First-principles data

Calculations on Ga substituting for Ge (9-fold site) in Ta10Ge5Si [I422] (5% Ga) with BEEF-vdW yield a density of states within about 0.4 eV of the Fermi level of 0.380 states/eV per atom.